Calculated properties

Compound, Symmetry, System, Theory, Remark, Result
alpha-quartz SiO2, P3221, "Os on Si's site, charge +2, spin 1, about C2 symmetry, nucleus: Os with 4 O at 1.77 to 1.78 Å, part of the defect and with the most spin", r2SCAN on HSE06 geometries, the ground state is unsure, Voronoi spin population of the atom 1.068 electrons
bare RuAl(110) surface, -, "ordered monolayer of the thiol C7H8S (R-SH → RS* + ½ H2, R = benzyl)", BEEF-vdW on rev-vdW-DF2 geometries, "this kind of calculation missed its lab check; r2SCAN+rVV10's magnetism here may be an artefact; at one density or more, a ring has leant over, and binds through its carbons", "molecular surface concentration (3.19 or 3.99, whichever has the lower energy per molecule) 3.99 molecules/nm²"
diamond cubic Si, "Fd3̄m, cubic", "Au_{Si}-Te_{Si} associate, charge +1, spin 1, about C3v symmetry, nucleus: Si with 3 Si at 2.32 to 2.34 Å and 1 Au at 2.40 Å, 2.4 Å from the atom with the most spin, mean of 3 alike", HSE06, the ground state is unsure; the isotropic part lacks core polarization, ²⁹Si Fermi contact term -40.7 MHz; axial spin-dipolar term b of the ²⁹Si A-tensor (A∥ = a_iso + 2b) -15.5 MHz
wurtzite AlN, "P6₃mc, hexagonal", "B_{Al}-Zr_{Al} associate, charge -1, spin 1, about Cs symmetry, nucleus: Al with 4 N at 1.90 to 1.91 Å, 2.97 Å from the atom with the most spin, mean of 2 alike", HSE06, sensitive to the k-mesh, e²qQ/h of ²⁷Al 3.93 MHz; EFG asymmetry parameter η 0.68; Voronoi spin population of the atom 0.112 electrons; PAW-sphere s spin population of the atom 0.003 electrons; l = 1 component of the spin population in the atom's PAW sphere 0.013 electrons; d-orbital spin population in the atom's PAW sphere 0.011 electrons
amorphous ternary oxide containing indium and zinc in a mole ratio of 2 to 1, -, "Zn atom (bonded to 4 O; 2.20 Å from the defect) at an O vacancy holding one H (charge +1; as H on metal; the missing O was bonded to 2 In and 2 Zn; nearest metals Zn at 2.2 Å, Zn at 2.3 Å, In at 2.3 Å, In at 2.6 Å and In at 3.0 Å)", r2SCAN, such values missed their lab check; a learned potential made the glass, zinc-67 quadrupolar coupling C_Q 25.1 MHz; EFG asymmetry parameter η 0.76
monoclinic (P21/c) ZrO2 with Sc on 6.25% of the cation sites and Cl on 3.12% of the anion sites, -, "stress-free, one quasi-random Zr30Sc2O62Cl2 cell", PBEsol, not checked against measurements, average high-frequency dielectric constant ε_∞ 5.38
La₂Si₂O₇ in non-crystalline form, -, "reaction Si-O + H2 → Si-H + H-O of one molecule with one Si-O bond, one site chosen for a low-lying TS, bond length 1.63 Å, attacked Si neighbors: 4 O, leaving O neighbors: 1 Si + 2 La, angles to the bond: 99°, 124°", rev-vdW-DF2 on r2SCAN+rVV10 geometries, not checked against measurements; a learned potential made the glass; other bonds change too; the search is unsure in glasses with a metal; includes a lasting rearrangement of the glass, relative energy ΔE of the reactant complex (free gas + empty glass = 0) 0.83 eV
"H-adsorbed wurtzite ZnO(101̄0) (6.0 atoms/nm², initially bare)", -, "removal of one surface atom as H2O(g), cell area 1.34 nm²", RPBE//r2SCAN+rVV10, not checked against measurements; an upper bound, "removal energy at the easiest site found, with any ligands taken from the surface 0.76 eV"
Ru(acac)2(CO)2 adsorbed on Ru(0001) precovered with 5.0 CH3 per nm², -, "1.59 nm² cell, acac: acetylacetonate", rev-vdW-DF2, -, shortest adsorbate-surface Ru-Ru bond length 2.95 angstrom; shortest C–Ru bond length between adsorbate and surface 1.90 angstrom; shortest O–Ru bond length between adsorbate and surface 2.05 angstrom; longest carbon-carbon bond length in the adsorbate 1.52 angstrom; longest Ru–O bond in the adsorbed species 2.13 angstrom; longest C–O bond in the adsorbed species 1.40 angstrom
cubic CdS, "F4̄3m, cubic", "under uniaxial tension along [100], all other stress components relaxed", r2SCAN, past the first instability in r2SCAN, lateral strain ε_lat parallel to [010] at 55% axial extension -14.3 %; lateral strain ε_lat parallel to [010] at 57.5% axial extension -16.6 %
zinc-blende GaAs, F-43m, "N on As's site next to Se on As's site, charge 0, spin 1/2, about Cs symmetry, nucleus: As with 4 Ga at 2.44 to 2.50 Å, 2.5 Å from the atom with the most spin, mean of 2 alike", PBEsol on HSE06 geometries, this charge is never the stable one; the cell is far too small for this state, C_Q(⁷⁵As) 32.2 MHz; Voronoi spin population of the atom 0.024 electrons
monoclinic O₂Zr, -, "point defect Tc_{Zr}, charge -1, spin 1, about C1 symmetry, nucleus: Zr with 7 O at 2.05 to 2.27 Å, 3.18 Å from the atom with the most spin", HSE06, hardly checked against measurements for such a metal; the isotropic part is numerically unsure by about 3 MHz; the isotropic part lacks core polarization, smallest-magnitude principal value of the ⁹¹Zr hyperfine tensor -5.73 MHz; intermediate-magnitude principal value of the ⁹¹Zr hyperfine tensor -6.36 MHz; A(⁹¹Zr) principal value (largest in magnitude) -7.25 MHz
adsorbed Co monomer on clean WO₃(001) (monoclinic phase), -, "adsorption only, no surface reaction", r2SCAN+rVV10, this method missed its lab check; may include a change of the surface itself; an atom lies within the surface, "energy gain on adsorption of an isolated atom, E(slab) + E(free atom) − E(adatom/slab) 4.23 eV"
V_O + 2 H near the a-La₂O₃/a-HfO₂ interface, -, 0.5 Å from interface 1 on the amorphous HfO₂ side, r2SCAN, one site in one model; a lower structure may be missing; the passivant doesn't stay bonded at the defect; includes a wider rearrangement of the stack; its depth differs with its charge; not checked against measurements, "binding energy (positive if bound) relative to 2 separate atoms of interstitial H 3.5 Å into the amorphous HfO₂, Fermi level at the VBM of amorphous La₂O₃ 1.02 eV"
near-interface V_O–F defect in the o-Hf₀.₅Zr₀.₅O₂(100)/a-SiO₂ stack, -, 5.7 Å from interface 1 on the amorphous SiO₂ side, HISS, one site in one model; includes a wider rearrangement of the stack; not checked against measurements, "detachment energy of fluorine as a free atom, with the charge state staying at +1 5.71 eV; binding energy (positive if bound) relative to a free F atom (Fermi level at the VBM of orthorhombic Hf0.5Zr0.5O2) 1.75 eV; binding energy (positive if bound) relative to a free F atom (Fermi level at mid-gap of orthorhombic Hf0.5Zr0.5O2) 4.97 eV"
gaseous FCN, -, name: cyanogen fluoride, binary-encounter-Bethe (BEB) theory on G0W0 levels//ωB97X-D3(BJ), not checked against measurements, total electron-impact ionization cross section Q_ion(200 eV) 3.68 Å²; total electron-impact ionization cross section Q_ion(500 eV) 2.34 Å²; total electron-impact ionization cross section Q_ion(1000 eV) 1.47 Å²
body-centred cubic W(001) / O / body-centred cubic W(001) stack with O at 3.3 × 10¹⁴ cm⁻², -, "from bottom to top, no twist between close-packed directions", PBEsol + Landauer transport, the same calculation in r2SCAN missed its lab check on sharp joins of pure metals; an idealized interface, RA 0.518 fΩ m²; average electron reflection coefficient 33.2 %; Landauer conductance per unit area 0.6405 ×10¹⁵ S/m²
a-In–Ga–Zn–O with cation ratio In:Ga:Zn = 5:1:6, -, "In atom (neighbours O at 2.03, 2.16, 2.17, 2.18, 2.25 and 2.36 Å; nearest metal In at 3.15 Å; 5.31 Å from the defect) at an O vacancy with one H 4.0 Å away (charge 0; as H on metal; the missing O was bonded to 4 Zn; the metals nearest to the vacant site are Zn at 1.7 Å, Zn at 1.9 Å, Zn at 2.0 Å, In at 2.5 Å and Zn at 3.2 Å)", LAK on r2SCAN geometries, a learned potential made the glass; it may ionize in a larger cell; this form is never the stable one in HSE06, integrated s spin density within the atom's PAW sphere 0.003 electrons; p contribution to the atom's net spin in its projector augmented-wave (PAW) sphere 0.002 electrons; d-projected spin population within the atomic PAW sphere 0.001 electrons
a-In–Ga–Zn–O with cation ratio In:Ga:Zn = 1:4:1, -, metal with a share of the trapped electrons at an O vacancy (charge 0), r2SCAN ΔSCF, not checked against measurements; a learned potential made the glass; some sites include a lasting rearrangement of the glass, "Ga 2p binding energy minus its mean value in the defect-free film (averaged over 44 Ga sites) -0.36 eV; lowest Ga 2p binding energy shift among 44 Ga sites with respect to the Ga average in the defect-free film -0.94 eV; highest Ga 2p core-level shift among 44 Ga sites, relative to the mean Ga 2p binding energy of the defect-free film 0.15 eV; Ga 2p binding energy shift scatter (1σ, 44 sites where the selected atom is Ga) 0.26 eV; ΔE_B(Ga 2p) relative to the Ga average in the defect-free film (mean of the 34 sites coordinated to 3 O) -0.33 eV; ΔE_B(Ga 2p) relative to the Ga average in the defect-free film (mean of the 10 sites coordinated to 4 O) -0.45 eV"
GeSe in non-crystalline form, -, "reaction Ge-Ge + H2O → Ge-OH + H-Ge of one molecule with one Ge-Ge bond, at one representative 2.47 Å bond, attacked Ge coordinated to 2 Se and 2 Ge, leaving Ge coordinated to 2 Se and 2 Ge at 91°, 102° and 151° to that bond", PBE0-D3(BJ) on r2SCAN+rVV10 geometries, not checked against measurements; a learned potential made the glass, relative energy ΔE of the reactant complex (free gas + empty glass = 0) -0.48 eV
the aqueous cleavage of the Si-N bond of Si(NH2)2(OH)-NHSiH3 (a cluster model of silicon nitride) by water, -, "6 further explicit waters, in pure water, associative path", PBE0-D3(BJ)/SMD//B3LYP-D4, this method missed its lab check; the change with temperature is unreliable; ωB97M-V's Si-N barriers are far below those from measured etch rates, log10 of the per-bond transition state theory rate in s⁻¹ at 80 °C in pure H2O 4.8; log10 of the per-bond transition state theory rate in s⁻¹ at 160 °C in pure H2O 4.5
reaction Rh(EtCp)(cod)* → Rh(EtCp)* + cod* on Rh(111) precovered with 5.7 CO per nm², -, "1.57 nm² cell, cod: 1,5-cyclooctadiene", optB88-vdW//rev-vdW-DF2, "the same calculation in rev-vdW-DF2 missed its lab check on clean surfaces' barriers; the barrier may be too high, as the path starts above the reactants' lowest state; DFT didn't follow the whole path", energy barrier for the surface reaction from the adsorbed initial state 1.82 eV
SiI₃CH₂CHCH₂* → CH₂CHCH₂* + SiI₃* on the Ni/Si-terminated NiSi(010) surface (b < a < c), -, -, harmonic transition-state theory on rev-vdW-DF2, "this method missed its lab check on barriers; only an estimate, as no saddle converged", log₁₀ of the forward rate constant k_f (s⁻¹) at 200 °C 7.5; log₁₀ of the forward rate constant k_f (s⁻¹) at 300 °C 8.7; log₁₀ of the forward rate constant k_f (s⁻¹) at 400 °C 9.5; log10 of the probability of reaction per surface impingement from the gas at 300 °C 0.0
Si diffusion along the coincidence interface of Mo(110) with Ta-terminated WC-type TaN(0001), -, "domain-matched at 15:14 surface unit cells, 0.4° twist, TaN carrying strains of 1.4% and -0.7%", PBEsol, the same calculation in r2SCAN missed its lab check; an idealized interface, Si–V pair migration energy along [1̄11] (Mo sites) 1.57 eV; Si–V pair migration energy along [11̄2] (Mo sites) 1.30 eV; activation energy for migration of the Si interstitial or interstitialcy along [11̄2] 2.35 eV